First-principles data

- Se vacancy near the interface of amorphous HfO2 on monolayer WSe2, within 1L WSe2, 1.6 Å away from interface no. 1: r²SCAN+rVV10 (remark: one site in one model; one charge is only metastable; the same calculation in HSE06 missed its lab check) (-1/-2) charge transition level above the VBM of monolayer WSe2 1.46 eV